Computed values

Q: What does r²SCAN give for platinum at an interstitial site (Pt_i) in MoP (space group P-6m2)?
A: The Bader charge on Pt is -1.24 e, the atomic magnetic moment of platinum is 0 μ_B, the Ω_rel is 23.6 Å3, the d_min(Pt-P) is 2.16 angstrom and the d_min(Pt-Mo) is 2.63 angstrom.

Task: estimate the r²SCAN result for platinum diffusing interstitially in ZrB2 (space group P6/mmm).
Answer: Bader atomic charge of platinum in the transition-state configuration -1.54 e, magnetic moment of Pt at the transition state 0 μ_B, defect relaxation volume in the saddle-point configuration 32.0 Å3, shortest Pt-B interatomic distance at the saddle point 1.84 angstrom and shortest Pt-Zr interatomic distance at the saddle point 2.32 angstrom

Task: estimate the r²SCAN result for substitutional platinum on the boron site (Pt_B) in TiB2 (space group P6/mmm).
Answer: Bader charge on Pt -1.83 e, atomic magnetic moment of platinum 0 μ_B, Ω_rel 18.5 Å3, d_min(Pt-B) 1.98 angstrom and d_min(Pt-Ti) 2.50 angstrom

Task: estimate the r²SCAN result for substitutional Pt on the Hf site in amorphous Hf41Si11N48 (site-averaged) (remark: a learned potential made the glass).
Answer: Bader charge of Pt -0.52 e, Bader volume of Pt 21.9 Å3, on-site magnetic moment of Pt 0 μ_B and first-neighbour distance of the Pt atom 2.12 angstrom

Task: estimate the r²SCAN result for a Pt atom (bonded to 9 Pt at 2.77 to 3.06 Å and 2 Hf at 2.88 to 3.15 Å; 2.9 Å from the defect's centre; 0.3 Å outside the electrode's outer plane) at H on O's site (1.9 Å into the amorphous HfO2 from the electrode's outer plane) in a stack of amorphous HfO2 between Pt(111) electrodes (remark: one small model of the interface; the stack has a lower, rebuilt form; includes a wider rearrangement of the stack; atoms move off their sites).
Answer: platinum net charge from Bader partitioning of the ground-state density -0.44 e

Task: estimate the r²SCAN result for an added Pt atom in NiSi2 (space group Fm-3m) (kick-out configuration on an Ni site).
Answer: Bader charge on Pt -2.17 e, atomic magnetic moment of platinum 0 μ_B, Ω_rel 15.9 Å3, d_min(Pt-Si) 2.44 angstrom and d_min(Pt-Ni) 2.82 angstrom

Q: What does r²SCAN on r²SCAN+rVV10 geometries give for a Pt atom (bonded to 4 C, and to 3 Rh of the surface) of intact adsorbed Pt(MeCp)Me3 on bare Rh(111) slab (coverage = 1.01/nm2) (remark: partly dissociated, with a bond stretched by over 18%)?
A: The atoms-in-molecules (AIM) charge on Pt in the ground state is 0.30 e, the q_Bader(Pt) with the core hole (hole charge included) is 0.24 e and the ΔN_Bader of the adsorbate (core-hole state minus ground state, overestimates charge transfer) is 0.94.

Q: What does r²SCAN give for Pt migration by the interstitial mechanism in Ni2Si (space group Pnma) (axes b < a < c)?
A: The platinum Bader net charge in the minimum-energy state is -0.95 e, the magnetic moment of the platinum atom in the minimum-energy configuration is 0 μ_B, the defect relaxation volume in the ground state is 23.4 Å3, the nearest platinum-silicon separation in the lowest-energy state is 2.41 angstrom and the nearest platinum-nickel separation in the lowest-energy state is 2.65 angstrom.

Task: estimate the r²SCAN result for Pt on Ga's site in β-Ga2O3 (space group C2/m) (charge -1, on the Ga site with 6 O at 1.94 to 2.07 Å, atom: Pt with 5 O at 2.02 to 2.61 Å, part of the defect).
Answer: QTAIM atomic charge of Pt in the ground state 0.87 e

Q: What does r²SCAN give for substitutional platinum on the silicon site (Pt_Si) in Ti3SiC2 (space group P6_3/mmc)?
A: The Bader charge on Pt is -1.65 e, the atomic magnetic moment of platinum is 0 μ_B, the Ω_rel is 6.6 Å3, the d_min(Pt-Si) is 2.75 angstrom and the d_min(Pt-Ti) is 2.76 angstrom.